Nb (Im-3m), Ag migration by the interstitial mechanism
functional: optB86b-vdW on r2SCAN geometries
remark: the same calculation in r2SCAN missed its lab check
energy of the highest transition state relative to the substitutional impurity: 4.06 eV